Calculated properties

When the etch step (*NH)2(*O)SiF + HF(g) + NH3(g) → (*NH)2SiF2 + *OH + NH3(g) (HF breaking the Si-O back bond, with NH3 as the proton's relay; NH in place of two of the site's O neighbours) on α-cristobalite SiO2(101) with 4.9 single silanols per nm² (1.63 nm² cell) is calculated with HSE06-D3(BJ)//r2SCAN+rVV10 with a CCSD(T) cluster correction (remark: not checked against measurements), the ΔE_rxn with reactants and products at infinite separation is 0.12 eV.
When the loss of one H atom from adsorbed HCOOH to the Ru(10-15) surface, leaving HCOO* and H*, at an oxygen precoverage of 8.9 atoms per nm² (1.35 nm² cell) is calculated with r2SCAN+rVV10//rev-vdW-DF2 (remark: not checked against measurements; the search may have missed a lower arrangement of the layer), the ΔE of reaction with adsorbates at infinite separation is -0.33 eV.
We ran RPBE//rev-vdW-DF2 on Al(CH3)Cl2(ads) → Al(CH3)Cl(ads) + Cl(ads) on Al-terminated D023-ZrAl3(110) (remark: this method puts whole depositions too far uphill) and found that its ΔE of reaction with adsorbates at infinite separation is -0.07 eV.
We ran rev-vdW-DF2 on the bond scission of adsorbed CH3CH that gives CH3* and CH* on the Al-terminated (100) surface of NiAl (remark: not checked against measurements) and found that its ΔE of reaction with adsorbates at infinite separation is -0.40 eV.